At the r²SCAN level, MgPo [F4̄3m, #216] shows a hole mass (harmonic mean over directions) of 0.299 m_e, a shear modulus (Hill average) of 11.45 GPa, a Young's modulus (Hill average) of 30.72 GPa, an elastic constant C11 of 41.47 GPa and an elastic constant C12 of 27.60 GPa.